wurtzite aluminum nitride, Hf_Al, total magnetization (μB): 1 for q = 0, 2 for q = -1 by DD-r2SCAN (remark: the spin is unsure; such values missed their lab check) → emission width at 0 K (hole capture at charge -1) 0.52 eV